Computed values

Compound  System  Functional  Remark  Restoring force on Cl at 8.53 fs [eV/Å]  Restoring force on Cl at 17.82 fs [eV/Å]  Restoring force on Cl at 26.27 fs [eV/Å]  Restoring force on Cl at 37.38 fs [eV/Å]  Restoring force on Cl at 49.59 fs [eV/Å]  Restoring force on Cl at 62.9 fs [eV/Å]
initially bare amorphous HfO$_{2}$, with O replaced by 2 Cl at 0.8 per nm²  recoil ejection of Cl from the surface, Cl atom 0.44 Å below the topmost atom, with 2 Cl-Hf bonds to the surface, 7.342 eV recoil along the outward surface normal, 1.19 nm² cell, 0 K, single trajectory  r²SCAN molecular dynamics  the fragment may still share charge with the slab where its flight was stopped; a learned potential made the glass  1.97  2.14  1.86  1.50  1.15  0.85